Calculated properties

When orthorhombic indium gallium phosphide (InGaP2) (#31) (biaxial ε∥ = -2.25%, (001) plane) is calculated with GW (G0W0@PBE), the computed smallest direct gap is 1.519 eV. In experiments on unstrained Ga0.5In0.5P (alloy, F-43m), the band gap is 1.9 eV (298 K, direct, random alloy (disordered Ga/In)).
We ran PBE on stannite Cu2ZnSnS4 and found that its density is 4.463 g/cm³, its mean distance to the nearest neighbour is 2.343 Å, its lattice constant a is 5.463 Å, its lattice constant c is 10.96 Å and its shortest distance from Sn to another atom is 2.471 Å. Experimentally, Cu2ZnSnS4 (I-42m) has a density of 4.54 g/cm³ (kesterite, powder, measured density, not X-ray, direct density measurement) and a = 5.427, c = 10.848 Å (kesterite, powder, X-ray diffraction).
We ran LDA on Au3Cu (Pm-3m) (+1% uniaxial strain along [001]) and found that its mean Fermi velocity is 8.215 10⁵ m/s, its energy relative to the unstrained cell is 0.322 meV/atom and its uniaxial stress, positive in tension is 0.715 GPa.
We ran PET-OMat-S (machine-learned potential) on hexagonal Na3Sb (#194) (remark: without LO-TO splitting) and found that its top optical phonon is 190 cm⁻¹.
When trigonal indium gallium phosphide (In5GaP6) (#157) is calculated with PET-OMat-S (machine-learned potential), the elastic constant C44 is 28.95 GPa.
When CaFeO2 (P4/mmm) is calculated with WC, the density of states within about 0.2 eV of the Fermi level is 0.421 states/eV per atom, the mean Fermi velocity is 3.746 10⁵ m/s, the spin polarisation near the Fermi level is -61.94 %, the shear modulus (Hill average) is 82.51 GPa, the Young's modulus (Hill average) is 202.4 GPa and the elastic constant C11 is 296.0 GPa.
When tetragonal strontium aluminum tantalum oxide (Sr2AlTaO6) (#123) (under biaxial strain of +1.5% in the (001) plane, other dimensions fixed) is calculated with SevenNet-l3i5 (machine-learned potential), the energy relative to the unstrained cell is 7.202 meV/atom and the mean in-plane stress, positive in tension is 5.989 GPa.
We ran PBEsol on Ru3Sn2 (R-3m) and found that its density is 10.35 g/cm³, its mean distance to the nearest neighbour is 2.682 Å, its lattice constant a is 5.547 Å, its lattice constant c is 19.54 Å and its mean distance from the Ru site to its 11 nearest neighbours is 2.745 Å.